First-principles data

Q: What does r2SCAN+rVV10 give for initially bare Nb(110), after adsorbing 9.8 N per nm² (0.92 nm² cell) (remark: a rebuilt layer, which a real surface needn't reach; from a provisional projection)?
A: The mean ICOHP of the intact back bonds to Nb before the modification (surface Nb bonded to 1 N of the added atoms) is -1.86 eV and the mean ICOHP of the intact back bonds to Nb after the modification (surface Nb bonded to 1 N of the added atoms) is -1.59 eV.